DFT results

Within r²SCAN-D4//ωB97X-D3(BJ), the gas-phase reaction SiBr2(OCH3)2 + CH3OH → SiBr(OCH3)3 + HBr (remark: the same calculation in ωB97M-V missed its lab check on activation energies) is found to have an activation enthalpy at 298 K (from separated reactants, singlet path) of 37.9 kJ/mol.
the gas-phase reaction MoHCl3 + H2 → MoH2Cl2 + HCl was studied in r²SCAN-D4//ωB97X-D3(BJ) (remark: the same calculation in ωB97M-V missed its lab check on activation energies; the saddle lies below the separated products), where its activation enthalpy at 298 K (from separated reactants, triplet path) equals 119.2 kJ/mol.
the exchange reaction RuOF4(g) + SiH2Cl2(g) → RuH(O)F3(g) + SiHCl2F(g) was studied in r²SCAN-D4//ωB97X-D3(BJ) (remark: not checked against measurements), where its activation enthalpy at 298 K (from separated reactants, singlet path) equals 36.0 kJ/mol.
Within ωB97M-V//ωB97X-D3(BJ), gas-phase MoO2I2 + HN(CH3)2 ⟶ MoO2(N(CH3)2)I + HI (remark: this method missed its lab check on activation energies) is found to have an activation enthalpy at 298 K (from separated reactants, singlet path) of 31.4 kJ/mol.
the gas-phase ligand exchange SiH2I2 + Ga(CH3)3 → SiHI2CH3 + GaH(CH3)2 was studied in r²SCAN-D4//ωB97X-D3(BJ) (remark: not checked against measurements), where its activation enthalpy at 298 K (from separated reactants, singlet path) equals 68.4 kJ/mol.
the gas-phase reaction WOF2I2 + HI → WOFI3 + HF was studied in r²SCAN-D4//ωB97X-D3(BJ) (remark: the same calculation in ωB97M-V missed its lab check on activation energies), where its activation enthalpy at 298 K (from separated reactants, singlet path) equals 61.1 kJ/mol.
the gas-phase protolysis Cu(P(CH3)3)Cp + HI → Cu(P(CH3)3)I + CpH was studied in r²SCAN-D4//ωB97X-D3(BJ) (remark: the same calculation in ωB97M-V missed its lab check on activation energies), where its activation enthalpy at 298 K (from separated reactants, singlet path) equals -0.4 kJ/mol.
the exchange reaction SnH3(CH3)(g) + BH3(g) → SnH4(g) + BH2CH3(g) was studied in PW6B95-D3(BJ)//ωB97X-D3(BJ) (remark: not checked against measurements), where its activation enthalpy at 298 K (from separated reactants, singlet path) equals 28.5 kJ/mol.
Within r²SCAN-D4//ωB97X-D3(BJ), the gas-phase ligand exchange SiH(N(CH3)2)3 + Al(CH3)3 → SiH(CH3)(N(CH3)2)2 + Al(N(CH3)2)(CH3)2 (remark: not checked against measurements; a lower saddle may exist) is found to have an activation enthalpy at 298 K (from separated reactants, singlet path) of 27.0 kJ/mol.
Within PW6B95-D3(BJ)//ωB97X-D3(BJ), the gas-phase reaction MoOCl3I + HI → MoOCl2I2 + HCl (remark: the same calculation in ωB97M-V missed its lab check on activation energies) is found to have an activation enthalpy at 298 K (from separated reactants, singlet path) of 36.0 kJ/mol.
Within PW6B95-D3(BJ)//ωB97X-D3(BJ), the abstraction RhH(CO)4(g) + Cl(g) → Rh(CO)4(g) + HCl(g) (remark: the same calculation in ωB97M-V missed its lab check on activation energies) is found to have an activation enthalpy at 298 K (from separated reactants, doublet path) of -75.8 kJ/mol.
Within PW6B95-D3(BJ)//ωB97X-D3(BJ), the gas-phase protolysis Rh(C2H4)2(acac) + PH3 → Rh(C2H4)2(PH2) + Hacac (Hacac: acetylacetone (enol), acac: acetylacetonate) (remark: the same calculation in ωB97M-V missed its lab check on activation energies) is found to have an activation enthalpy at 298 K (from separated reactants, singlet path) of 79.0 kJ/mol.
Within r²SCAN-D4//ωB97X-D3(BJ), the abstraction Si(OCH3)4(g) + O(g) → Si(OCH2)(OCH3)3(g) + OH(g) (remark: the same calculation in ωB97M-V missed its lab check on activation energies) is found to have an activation enthalpy at 298 K (from separated reactants, triplet path) of -38.0 kJ/mol.
the gas-phase protolysis Hf(N(CH3)2)4 + (CH3)3CNH2 → Hf((CH3)3CNH)(N(CH3)2)3 + HN(CH3)2 was studied in PW6B95-D3(BJ)//ωB97X-D3(BJ) (remark: the same calculation in ωB97M-V missed its lab check on activation energies), where its activation enthalpy at 298 K (from separated reactants, singlet path) equals 6.0 kJ/mol.
Within r²SCAN-D4//ωB97X-D3(BJ), the gas-phase addition RuOF4 + HF → Ru(OH)F5 (remark: not checked against measurements; spin-contaminated) is found to have an activation enthalpy at 298 K (from separated reactants, triplet path) of 83.3 kJ/mol.
the oxidative addition reaction RuH2(PF3)3 + SiH2Cl2 → RuH2(SiH2Cl)Cl(PF3)3 in the gas phase was studied in ωB97M-V//ωB97X-D3(BJ) (remark: this method missed its lab check on activation energies), where its activation enthalpy at 298 K (from separated reactants, singlet path) equals -29.0 kJ/mol.